Crystal; Space group; System; Method; Remark; Result
Al3Nb; I4/mmm; Nb on Al's site, site of multiplicity 2 and symmetry 4/mmm, D022 structure; RPBE + dilute-defect thermodynamics with r²SCAN vibrations; not checked against measurements; "log10 of the equilibrium defect site fraction (per lattice site) at 400 °C, on-stoichiometry -11.7; base-10 logarithm of the equilibrium number of defects per lattice site at 400 °C in off-stoichiometric material with 0.2 at.% excess aluminum -23.6; base-10 logarithm of the equilibrium number of defects per lattice site at 400 °C in off-stoichiometric material with 0.2 at.% excess niobium -2.7"
Al3Hf; I4/mmm; Al vacancy, site of multiplicity 2 and symmetry 4/mmm, D022 structure; RPBE + dilute-defect thermodynamics with r²SCAN vibrations; the same calculation in r2SCAN missed its lab check on diffusion in compounds; "log10 of the equilibrium defect site fraction (per lattice site) at 400 °C, on-stoichiometry -14.5; base-10 logarithm of the equilibrium number of defects per lattice site at 400 °C in off-stoichiometric material with 0.2 at.% excess aluminum -17.0; base-10 logarithm of the equilibrium number of defects per lattice site at 400 °C in off-stoichiometric material with 0.2 at.% excess hafnium -13.1"
Rh2 Si1; Pnma, No. 62; Rh-on-Si antisite; RPBE + dilute-defect thermodynamics with r²SCAN vibrations; not checked against measurements; "log10 of the equilibrium defect site fraction (per lattice site) at 400 °C, on-stoichiometry -10.0; base-10 logarithm of the equilibrium number of defects per lattice site at 400 °C in off-stoichiometric material with 0.2 at.% excess rhodium -2.7; base-10 logarithm of the equilibrium number of defects per lattice site at 400 °C in off-stoichiometric material with 0.2 at.% excess silicon -24.0"
HfSi (hafnium monosilicide); Pnma, No. 62; Si interstitial, lowest-energy non-dumbbell interstitial found, in an open site; r²SCAN + dilute-defect thermodynamics with r²SCAN vibrations; not checked against measurements; "log10 of the equilibrium defect site fraction (per lattice site) at 400 °C, on-stoichiometry -33.9; base-10 logarithm of the equilibrium number of defects per lattice site at 400 °C in off-stoichiometric material with 0.2 at.% excess hafnium -47.9; base-10 logarithm of the equilibrium number of defects per lattice site at 400 °C in off-stoichiometric material with 0.2 at.% excess silicon -23.3"
Zr2Si; I4/mcm; Zr on Si's site; RPBE + dilute-defect thermodynamics with r²SCAN vibrations; not checked against measurements; "log10 of the equilibrium defect site fraction (per lattice site) at 400 °C, on-stoichiometry -21.4; base-10 logarithm of the equilibrium number of defects per lattice site at 400 °C in off-stoichiometric material with 0.2 at.% excess silicon -35.3; base-10 logarithm of the equilibrium number of defects per lattice site at 400 °C in off-stoichiometric material with 0.2 at.% excess zirconium -2.7"
Al3 Pt2; P-3m1, No. 164; vacancy on the Pt sublattice; PBEsol + dilute-defect thermodynamics with r²SCAN vibrations; the same calculation in r2SCAN missed its lab check on diffusion in compounds; "log10 of the equilibrium defect site fraction (per lattice site) at 400 °C, on-stoichiometry -10.9; base-10 logarithm of the equilibrium number of defects per lattice site at 400 °C in off-stoichiometric material with 0.2 at.% excess aluminum -5.3; base-10 logarithm of the equilibrium number of defects per lattice site at 400 °C in off-stoichiometric material with 0.2 at.% excess platinum -17.2"
Al3Zr (zirconium trialuminide); Pm-3m, No. 221; Al-on-Zr antisite; PBEsol + dilute-defect thermodynamics with r²SCAN vibrations; not checked against measurements; "log10 of the equilibrium defect site fraction (per lattice site) at 400 °C, on-stoichiometry -10.6; base-10 logarithm of the equilibrium number of defects per lattice site at 400 °C in off-stoichiometric material with 0.2 at.% excess aluminum -6.2; base-10 logarithm of the equilibrium number of defects per lattice site at 400 °C in off-stoichiometric material with 0.2 at.% excess zirconium -14.2"
ScSi (scandium monosilicide); Cmcm, No. 63; Si interstitial, lowest-energy non-dumbbell interstitial found, in an open site; r²SCAN + dilute-defect thermodynamics with r²SCAN vibrations; not checked against measurements; "log10 of the equilibrium defect site fraction (per lattice site) at 400 °C, on-stoichiometry -23.3; base-10 logarithm of the equilibrium number of defects per lattice site at 400 °C in off-stoichiometric material with 0.2 at.% excess scandium -36.1; base-10 logarithm of the equilibrium number of defects per lattice site at 400 °C in off-stoichiometric material with 0.2 at.% excess silicon -14.5"
CoSi2 (cobalt disilicide); Fm-3m, No. 225; Si-on-Co antisite; RPBE + dilute-defect thermodynamics with r²SCAN vibrations; "not checked against measurements; the vibrations may not be converged with the k-points"; "log10 of the equilibrium defect site fraction (per lattice site) at 400 °C, on-stoichiometry -6.8; base-10 logarithm of the equilibrium number of defects per lattice site at 400 °C in off-stoichiometric material with 0.2 at.% excess cobalt -12.3; base-10 logarithm of the equilibrium number of defects per lattice site at 400 °C in off-stoichiometric material with 0.2 at.% excess silicon -2.7"
Al3 Ru2; I4/mmm, No. 139; Al-on-Ru antisite; RPBE + dilute-defect thermodynamics with r²SCAN vibrations; "not checked against measurements; uses lower magnetic states in which it wasn't relaxed"; "log10 of the equilibrium defect site fraction (per lattice site) at 400 °C, on-stoichiometry -13.7; base-10 logarithm of the equilibrium number of defects per lattice site at 400 °C in off-stoichiometric material with 0.2 at.% excess aluminum -2.7; base-10 logarithm of the equilibrium number of defects per lattice site at 400 °C in off-stoichiometric material with 0.2 at.% excess ruthenium -24.5"
NbSi2; P6222; Si on Nb's site; RPBE + dilute-defect thermodynamics with r²SCAN vibrations; not checked against measurements; "log10 of the equilibrium defect site fraction (per lattice site) at 400 °C, on-stoichiometry -21.4; base-10 logarithm of the equilibrium number of defects per lattice site at 400 °C in off-stoichiometric material with 0.2 at.% excess niobium -41.2; base-10 logarithm of the equilibrium number of defects per lattice site at 400 °C in off-stoichiometric material with 0.2 at.% excess silicon -2.7"
Al2Ca; Fd-3m; interstitial Al, Al-Al dumbbell on Al's site, lowest such form found; RPBE + dilute-defect thermodynamics with r²SCAN vibrations; not checked against measurements; "log10 of the equilibrium defect site fraction (per lattice site) at 400 °C, on-stoichiometry -18.2; base-10 logarithm of the equilibrium number of defects per lattice site at 400 °C in off-stoichiometric material with 0.2 at.% excess aluminum -16.3; base-10 logarithm of the equilibrium number of defects per lattice site at 400 °C in off-stoichiometric material with 0.2 at.% excess calcium -20.6"
HfSi2 (hafnium disilicide); Cmcm, No. 63; Hf-on-Si antisite, lowest among the forms found for sites of Wyckoff multiplicity 4 and point symmetry m2m; r²SCAN + dilute-defect thermodynamics with r²SCAN vibrations; not checked against measurements; "log10 of the equilibrium defect site fraction (per lattice site) at 400 °C, on-stoichiometry -23.8; base-10 logarithm of the equilibrium number of defects per lattice site at 400 °C in off-stoichiometric material with 0.2 at.% excess hafnium -14.9; base-10 logarithm of the equilibrium number of defects per lattice site at 400 °C in off-stoichiometric material with 0.2 at.% excess silicon -28.3"
TiSi2 (titanium disilicide); Cmcm, No. 63; Si interstitial, lowest-energy non-dumbbell interstitial found, in an open site; PBEsol + dilute-defect thermodynamics with r²SCAN vibrations; not checked against measurements; "log10 of the equilibrium defect site fraction (per lattice site) at 400 °C, on-stoichiometry -29.9; base-10 logarithm of the equilibrium number of defects per lattice site at 400 °C in off-stoichiometric material with 0.2 at.% excess silicon -27.2; base-10 logarithm of the equilibrium number of defects per lattice site at 400 °C in off-stoichiometric material with 0.2 at.% excess titanium -34.2"
Mo5Si3; I4/mcm; interstitial Si, Si-Si dumbbell on Si's site, oriented about ⟨001⟩; PBEsol + dilute-defect thermodynamics with r²SCAN vibrations; not checked against measurements; "log10 of the equilibrium defect site fraction (per lattice site) at 400 °C, on-stoichiometry -32.5; base-10 logarithm of the equilibrium number of defects per lattice site at 400 °C in off-stoichiometric material with 0.2 at.% excess molybdenum -36.4; base-10 logarithm of the equilibrium number of defects per lattice site at 400 °C in off-stoichiometric material with 0.2 at.% excess silicon -28.5"
NiAl; Pm-3m; Al on Ni's site paired with interstitial Ni, lowest such form found; r²SCAN + dilute-defect thermodynamics with r²SCAN vibrations; not checked against measurements; "log10 of the equilibrium defect site fraction (per lattice site) at 400 °C, on-stoichiometry -36.5; base-10 logarithm of the equilibrium number of defects per lattice site at 400 °C in off-stoichiometric material with 0.2 at.% excess aluminum -33.4; base-10 logarithm of the equilibrium number of defects per lattice site at 400 °C in off-stoichiometric material with 0.2 at.% excess nickel -38.0"
Al3Sc (scandium trialuminide); Pm-3m, No. 221; Al interstitial, lowest-energy non-dumbbell interstitial found, in an open site; r²SCAN + dilute-defect thermodynamics with r²SCAN vibrations; not checked against measurements; "log10 of the equilibrium defect site fraction (per lattice site) at 400 °C, on-stoichiometry -19.9; base-10 logarithm of the equilibrium number of defects per lattice site at 400 °C in off-stoichiometric material with 0.2 at.% excess aluminum -17.5; base-10 logarithm of the equilibrium number of defects per lattice site at 400 °C in off-stoichiometric material with 0.2 at.% excess scandium -22.2"
W5Si3 (pentatungsten trisilicide); I4/mcm, No. 140; W-on-Si antisite, site of multiplicity 8 and site symmetry m.2m; r²SCAN + dilute-defect thermodynamics with r²SCAN vibrations; not checked against measurements; "log10 of the equilibrium defect site fraction (per lattice site) at 400 °C, on-stoichiometry -5.0; base-10 logarithm of the equilibrium number of defects per lattice site at 400 °C in off-stoichiometric material with 0.2 at.% excess silicon -11.2; base-10 logarithm of the equilibrium number of defects per lattice site at 400 °C in off-stoichiometric material with 0.2 at.% excess tungsten -2.7"
Al3 Y1; P6_3/mmc, No. 194; Al-on-Y antisite; RPBE + dilute-defect thermodynamics with r²SCAN vibrations; not checked against measurements; "log10 of the equilibrium defect site fraction (per lattice site) at 400 °C, on-stoichiometry -10.3; base-10 logarithm of the equilibrium number of defects per lattice site at 400 °C in off-stoichiometric material with 0.2 at.% excess aluminum -2.7; base-10 logarithm of the equilibrium number of defects per lattice site at 400 °C in off-stoichiometric material with 0.2 at.% excess yttrium -24.4"
RuSi (ruthenium monosilicide); Pm-3m, No. 221; Si interstitial, lowest-energy non-dumbbell interstitial found, in an open site; RPBE + dilute-defect thermodynamics with r²SCAN vibrations; not checked against measurements; "log10 of the equilibrium defect site fraction (per lattice site) at 400 °C, on-stoichiometry -38.1; base-10 logarithm of the equilibrium number of defects per lattice site at 400 °C in off-stoichiometric material with 0.2 at.% excess ruthenium -40.0; base-10 logarithm of the equilibrium number of defects per lattice site at 400 °C in off-stoichiometric material with 0.2 at.% excess silicon -36.2"
ZrAl; Cmcm; Zr vacancy; RPBE + dilute-defect thermodynamics with r²SCAN vibrations; the same calculation in r2SCAN missed its lab check on diffusion in compounds; "log10 of the equilibrium defect site fraction (per lattice site) at 400 °C, on-stoichiometry -19.7; base-10 logarithm of the equilibrium number of defects per lattice site at 400 °C in off-stoichiometric material with 0.2 at.% excess aluminum -16.6; base-10 logarithm of the equilibrium number of defects per lattice site at 400 °C in off-stoichiometric material with 0.2 at.% excess zirconium -22.7"
Al3V (vanadium trialuminide); I4/mmm, No. 139; vacancy on the Al sublattice, D0_22 structure, Wyckoff multiplicity 4, site symmetry -4m2; r²SCAN + dilute-defect thermodynamics with r²SCAN vibrations; "this method missed its lab check on diffusion in compounds; uses lower magnetic states in which it wasn't relaxed"; "log10 of the equilibrium defect site fraction (per lattice site) at 400 °C, on-stoichiometry -15.7; base-10 logarithm of the equilibrium number of defects per lattice site at 400 °C in off-stoichiometric material with 0.2 at.% excess aluminum -18.1; base-10 logarithm of the equilibrium number of defects per lattice site at 400 °C in off-stoichiometric material with 0.2 at.% excess vanadium -13.9"
NiSi2 (nickel disilicide); Fm-3m, No. 225; Ni-on-Si antisite; PBEsol + dilute-defect thermodynamics with r²SCAN vibrations; "not checked against measurements; which defect holds an off-stoichiometry is unsure"; "log10 of the equilibrium defect site fraction (per lattice site) at 400 °C, on-stoichiometry -5.8; base-10 logarithm of the equilibrium number of defects per lattice site at 400 °C in off-stoichiometric material with 0.2 at.% excess nickel -2.7; base-10 logarithm of the equilibrium number of defects per lattice site at 400 °C in off-stoichiometric material with 0.2 at.% excess silicon -10.3"
Al1 Re2; I4/mmm, No. 139; vacancy on the Al sublattice; PBEsol + dilute-defect thermodynamics with r²SCAN vibrations; the same calculation in r2SCAN missed its lab check on diffusion in compounds; "log10 of the equilibrium defect site fraction (per lattice site) at 400 °C, on-stoichiometry -21.8; base-10 logarithm of the equilibrium number of defects per lattice site at 400 °C in off-stoichiometric material with 0.2 at.% excess aluminum -26.8; base-10 logarithm of the equilibrium number of defects per lattice site at 400 °C in off-stoichiometric material with 0.2 at.% excess rhenium -16.9"
Mo3Si (trimolybdenum silicide); Pm-3n, No. 223; Si_Mo antisite paired with an Mo interstitial, minimum-energy arrangement from the configurations searched; r²SCAN + dilute-defect thermodynamics with r²SCAN vibrations; not checked against measurements; "log10 of the equilibrium defect site fraction (per lattice site) at 400 °C, on-stoichiometry -43.9; base-10 logarithm of the equilibrium number of defects per lattice site at 400 °C in off-stoichiometric material with 0.2 at.% excess molybdenum -51.4; base-10 logarithm of the equilibrium number of defects per lattice site at 400 °C in off-stoichiometric material with 0.2 at.% excess silicon -36.5"
Al5 W1; P6_322, No. 182; W-on-Al antisite, Wyckoff multiplicity 6, site symmetry .2.; PBEsol + dilute-defect thermodynamics with r²SCAN vibrations; not checked against measurements; "log10 of the equilibrium defect site fraction (per lattice site) at 400 °C, on-stoichiometry -13.0; base-10 logarithm of the equilibrium number of defects per lattice site at 400 °C in off-stoichiometric material with 0.2 at.% excess aluminum -20.7; base-10 logarithm of the equilibrium number of defects per lattice site at 400 °C in off-stoichiometric material with 0.2 at.% excess tungsten -4.9"
Al2 La1; Fd-3m, No. 227; La_Al antisite paired with an Al interstitial, minimum-energy arrangement from the configurations searched; PBEsol + dilute-defect thermodynamics with r²SCAN vibrations; not checked against measurements; "log10 of the equilibrium defect site fraction (per lattice site) at 400 °C, on-stoichiometry -29.0; base-10 logarithm of the equilibrium number of defects per lattice site at 400 °C in off-stoichiometric material with 0.2 at.% excess aluminum -34.7; base-10 logarithm of the equilibrium number of defects per lattice site at 400 °C in off-stoichiometric material with 0.2 at.% excess lanthanum -22.2"
Al3Ta (tantalum trialuminide); I4/mmm, No. 139; Ta-on-Al antisite, D0_22 structure, Wyckoff multiplicity 4, site symmetry -4m2; r²SCAN + dilute-defect thermodynamics with r²SCAN vibrations; not checked against measurements; "log10 of the equilibrium defect site fraction (per lattice site) at 400 °C, on-stoichiometry -13.1; base-10 logarithm of the equilibrium number of defects per lattice site at 400 °C in off-stoichiometric material with 0.2 at.% excess aluminum -23.0; base-10 logarithm of the equilibrium number of defects per lattice site at 400 °C in off-stoichiometric material with 0.2 at.% excess tantalum -5.7"
Al1 Au1; P2_1/m, No. 11; Al-on-Au antisite, site symmetry m, multiplicity 2, lowest of such forms found, monoclinic angle β = 92°; PBEsol + dilute-defect thermodynamics with r²SCAN vibrations; not checked against measurements; "log10 of the equilibrium defect site fraction (per lattice site) at 400 °C, on-stoichiometry -7.2; base-10 logarithm of the equilibrium number of defects per lattice site at 400 °C in off-stoichiometric material with 0.2 at.% excess aluminum -3.0; base-10 logarithm of the equilibrium number of defects per lattice site at 400 °C in off-stoichiometric material with 0.2 at.% excess gold -11.4"
CaSi2; R-3m; Si vacancy, site of multiplicity 6 and symmetry 3m, lowest such form found; PBEsol + dilute-defect thermodynamics with r²SCAN vibrations; the same calculation in r2SCAN missed its lab check on diffusion in compounds; "log10 of the equilibrium defect site fraction (per lattice site) at 400 °C, on-stoichiometry -7.2; base-10 logarithm of the equilibrium number of defects per lattice site at 400 °C in off-stoichiometric material with 0.2 at.% excess calcium -2.2; base-10 logarithm of the equilibrium number of defects per lattice site at 400 °C in off-stoichiometric material with 0.2 at.% excess silicon -9.0"
TiSi; Pnma; Si on Ti's site; r²SCAN + dilute-defect thermodynamics with r²SCAN vibrations; "not checked against measurements; uses lower magnetic states in which it wasn't relaxed"; "log10 of the equilibrium defect site fraction (per lattice site) at 400 °C, on-stoichiometry -25.2; base-10 logarithm of the equilibrium number of defects per lattice site at 400 °C in off-stoichiometric material with 0.2 at.% excess silicon -2.7; base-10 logarithm of the equilibrium number of defects per lattice site at 400 °C in off-stoichiometric material with 0.2 at.% excess titanium -46.1"
Al3 Pd2; P-3m1, No. 164; Pd-on-Al antisite, mult. 2, site sym. 3m.; PBEsol + dilute-defect thermodynamics with r²SCAN vibrations; not checked against measurements; "log10 of the equilibrium defect site fraction (per lattice site) at 400 °C, on-stoichiometry -16.1; base-10 logarithm of the equilibrium number of defects per lattice site at 400 °C in off-stoichiometric material with 0.2 at.% excess aluminum -17.1; base-10 logarithm of the equilibrium number of defects per lattice site at 400 °C in off-stoichiometric material with 0.2 at.% excess palladium -15.2"